Within r2SCAN+rVV10 on rescaled r2SCAN geometries, Brᵢ diffusion in scandium trialuminide (Al₃Sc) in Pm3̄m (in its equilibrium configuration Br kicks out a host Al atom and occupies its site) (remark: not checked against measurements; the small cell strains the saddle, raising its energy) is found to have a classical energy barrier to three-dimensional migration (no ZPE) of 1.51 eV and a migration energy Em for three-dimensional diffusion including r2SCAN ZPE of 1.52 eV.
Within r2SCAN ΔSCF on r2SCAN+rVV10 geometries, an S atom (in a molecule with no bond to the surface; bonded to 3 O and C) of intact adsorbed MeSO3H on α-cristobalite SiO₂(101) with OSiMe3 and OH coverages of 2.4 and 2.4 nm⁻² (adsorbed at an areal density of 0.61/nm²) (remark: not checked against measurements; one of several forms of this termination) is found to have a S 2p3/2 core-electron binding energy shift (ΔCEBE) from S attached to 3 O and one C in gaseous MsOH of -1.15 eV, an initial-state part of the S 2p3/2 shift (relative to S bonded to 3 O and C in gaseous MeSO3H) of -0.15 eV and a final-state (screening) part of the S 2p3/2 shift (relative to S bonded to 3 O and C in gaseous MeSO3H) of -1.00 eV.
Within DD-r2SCAN, the Au_Si-Liᵢ complex in diamond cubic silicon in Fd3̄m (net spin moment: 2 μB for charge 0, 1 μB for charge -1) (remark: the spin is unsure; such values missed their lab check) is found to have an emission bandwidth at 0 K for hole capture by a center of charge -1 of 0.10 eV.
A F_Sb center in ordered AlSb₀.₇₅As₀.₂₅ in P4̄3m (chemically ordered alloy) was studied in r2SCAN+rVV10 (remark: may be far off, from a poor partition), where its QTAIM charge of the F atom with the defect in the +2 charge state equals -0.98 e, its QTAIM charge of the F atom with the defect in the 0 charge state equals -1.00 e and its QTAIM charge of the F atom with the defect in the -2 charge state equals -1.01 e.